According to r2SCAN, SrOs3PtSb12 (R-3) has an atomic volume of 24.4 Å3/atom.

At the r2SCAN level, Li2BeSiS4 (P-42c) shows an atomic volume of 17.6 Å3/atom.